- clean (100) surface of TiN, reaction C6H6N* + H2O → aniline + OH* at a full inhibitor layer of aniline (bound by aniline → C6H6N* + ½ H2; 4.5 per nm²), 1.78 nm² surface unit cell: r2SCAN+rVV10 Bader charge of the reacting Ti atom at the transition state 1.97 e, Bader charge of the reacting N atom at the transition state -1.28 e, Bader charge of the reacting O atom at the transition state -1.22 e, Bader charge of the reacting H atom at the transition state 0.57 e